First-principles data

At the ωB97X-D3(BJ) level, the bimolecular gas-phase exchange TaBr5 + Si2H6 → TaHBr4 + SiH3SiH2Br shows a Ta-Br distance (reacting bond in the first reactant) of 2.46 Å, a Ta-Br Mayer bond order (reacting bond in the first reactant) of 1.15, a Hirshfeld charge on the Ta in the first reactant of 0.48 e, a Si-H distance (reacting bond in the second reactant) of 1.49 Å, a Si-H Mayer bond order (reacting bond in the second reactant) of 0.95 and a Hirshfeld charge on the Si at the reaction site in the second reactant of 0.2 e. According to PBE0-D3(BJ), gaseous Si(NEtMe)(OMe)3 has a Si-N distance (centre to ligand) of 1.699 Å, a Si-O distance (centre to ligand) of 1.637 Å, an intrinsic atomic orbital charge on the central Si of 1.74 e and a Bader charge on the central Si of 3.24 e. According to PBEsol ΔSCF on r2SCAN+rVV10 geometries, a C atom (bonded to H, 2 C and Zr; one of 5 alike) of intact adsorbed ZrCp(NMe2)3 on bare amorphous InGaZnO4 substrate (surface coverage 0.86 nm⁻²) (remark: not checked against measurements; one small patch, and a learned potential made the glass; at best metastable, as a reacted form is lower) has a core-level C 1s binding-energy shift (relative to C bonded to H, 2 C and Zr in gaseous ZrCp(NMe2)3) of 0.83 eV. According to r2SCAN+rVV10//rev-vdW-DF2, the reaction CH3NCH2* → CH3NCH* + H* on Ir(111) (remark: the same calculation in rev-vdW-DF2 missed its lab check) has an activation barrier from the adsorbed reactant of 0.72 eV and an energy of the transition state relative to the gas-phase reactant of -1.55 eV. At the PBEsol ΔSCF on r2SCAN+rVV10 geometries level, a Si atom (in C3H9Si; bonded to 3 C, and to N of the surface) of reacted SiMe3Cl (split into C3H9Si (on Al and N) and Cl (on Al)) on bare AlN(10-10) (coverage 1.08 per nm²) (remark: its lab check passed, but had no case like this; other products may be lower) shows a core-level Si 2p3/2 binding energy (from the vacuum level of the adsorbate-free surface, calibrated to one measured line) of 105.82 eV. According to LAK + Landauer transport, the MnP-type NiSi (101) twin boundary with C in place of Si (0.99 solute atoms/nm²) (remark: the same calculation in r2SCAN missed its lab check on pure metals' clean boundaries; a lower structure may exist; may not be converged) has a specific resistance added to the clean boundary's of 0.58 fΩ m², a specific resistance of 2.33 fΩ m², a mean electron reflection probability of 59.0 % and a Landauer conductance per area of 0.2532 ×10¹⁵ S/m². At the RPBE on rescaled r2SCAN geometries level, a free-standing 0.99 nm thick (110) film of tetragonal CuAl2 in I4/mcm, tetragonal (9 atomic layers, Al termination on both faces, as-cut d_12 = 1.35 Å to the subsurface Al layer, ordered O overlayer on the top face, coverage 4.9 atoms nm⁻²) shows a density of states at the Fermi level (per atom of the conductor) of 0.390 states/(eV atom). According to r2SCAN-D4//ωB97X-D3(BJ), the gas-phase dissociative ionization e⁻ + SbFCl → SbF⁺ + Cl + 2 e⁻ (remark: not checked against measurements) has a thermochemical threshold energy at 0 K of 12.13 eV. According to transition-state theory on ωB97M-V//r2SCAN+rVV10, the reaction O-[C4H12NSi]* + Mo(NtBu)2(NMe2)2 → O-Mo(NtBu)2(NMe2)* + [C4H12NSi]NMe2 (Mo(NtBu)2(NMe2)2 = bis(tert-butylimido)bis(dimethylamido)molybdenum) at a full inhibitor layer of bis(dimethylamino)dimethylsilane (bound by SiMe2(NMe2)2 + H* → SiC4H12N* + C2H7N; 1.8 per nm²) on amorphous Al2O3 with 7.2 OH per nm² (1.11 nm² cell, gas at 10 Pa) (remark: not checked against measurements; a higher saddle may lie on the way; an unconfirmed saddle; crowded by its periodic images; one patch of a glass that a learned potential made; the separated products may be too high; the slab has a lower form; with estimated vibrations) has a log10 of the net rate per site in s⁻¹, ignoring competing reactions (150 °C) of -35.9, a log10 of the net rate per site in s⁻¹, ignoring competing reactions (250 °C) of -30.2 and a log10 of the net rate per site in s⁻¹, ignoring competing reactions (350 °C) of -26.4. At the RPBE on rescaled r2SCAN geometries level, a free-standing 1.88 nm thick (10-10) film of hexagonal Ru in P63/mmc, hexagonal (16 atomic layers, Ru termination top and bottom, bulk-truncated d_12 = 0.78 Å) (remark: functionals differ widely on its moments) shows a largest atomic magnetic moment of 0.25 μB, a lowest atomic magnetic moment (negative if opposed to the largest) of -0.01 μB and a net sum of the atomic magnetic moments (per 16-atom cell) of 0.64 μB. At the PBE0-D3(BJ) level, gaseous CoCl2(NCMe) (NCMe: acetonitrile) shows an energy of the broken-symmetry doublet relative to the quartet of 80.3 kJ/mol. At the DFT (r2SCAN) level, hexagonal GaN in P63mc, hexagonal (wurtzite phase, tensile loading in the [2-1-10] direction under 4 GPa constant confining pressure, remaining stresses relaxed, stress and strain measured from the hydrostatically compressed state) shows a strain enthalpy (at 15% tensile strain) of 185.8 meV/atom, a strain enthalpy (at 17.5% tensile strain) of 240.6 meV/atom, a strain enthalpy (at 20% tensile strain) of 298.3 meV/atom, a strain enthalpy (at 22.5% tensile strain) of 357.4 meV/atom, a strain enthalpy (at 23.8% tensile strain) of 388.2 meV/atom and a strain enthalpy (at 25% tensile strain) of 415.8 meV/atom. At the HSE06 on r2SCAN geometries level, a Ga atom (neighbours O at 1.78, 1.84 and 1.85 Å; nearest metal In at 2.88 Å; 4.68 Å from the defect) with the most spin in its sphere at an O vacancy holding one H (charge 0; as H on metal; the missing O was bonded to 1 In and 2 Ga; nearest metals Ga at 1.6 Å, Ga at 1.7 Å, In at 2.9 Å, Ga at 3.1 Å and Ga at 3.2 Å) in indium gallium oxide (amorphous, 1 In per 2 Ga) (remark: a learned potential made the glass; this form is never the stable one in HSE06) shows a net s spin on the atom (in its PAW sphere) of 0.084 electrons, a net p spin on the atom (in its PAW sphere) of 0.121 electrons and a net d spin on the atom (in its PAW sphere) of 0.013 electrons. According to CCSD(T)//ωB97X-D3(BJ), the gas-phase dissociative electron attachment e⁻ + GeH(GeH3) → Ge(GeH3) + H⁻ (remark: not checked against measurements) has a thermochemical threshold energy at 0 K of 2.18 eV. At the DFT (r2SCAN) level, a Zn atom (bonded to 5 O; to 4 O without the defect; 2.53 Å from the defect) at interstitial H (charge -1; as a hydroxyl; nearest metals Zn at 2.5 Å, Zn at 2.5 Å, Zn at 2.6 Å, Zn at 2.6 Å and In at 2.7 Å) in indium zinc oxide (amorphous, 1 In per 2 Zn) (remark: such values missed their lab check; a learned potential made the glass; it may ionize in a larger cell; metals trap two of the electrons, and in HSE06 such forms are almost never as stable as charge +1) shows a quadrupole coupling C_Q of ⁶⁷Zn of -12.4 MHz and a field-gradient asymmetry η of 0.45. According to r2SCAN+rVV10, polar orthorhombic (Pca21) ZrO2 with Gd on 6.25% of the cation sites and compensating vacancies on 1.56% of the O sites ((001) film at +2% biaxial strain, one quasi-random Zr30Gd2O63 cell) has an effective coordination number of Gd of 6.9, a mean bond length of Gd of 2.342 Å, an effective coordination number of Zr of 6.5, a mean bond length of Zr of 2.153 Å, an effective coordination number of O of 3.3 and a mean bond length of O of 2.160 Å.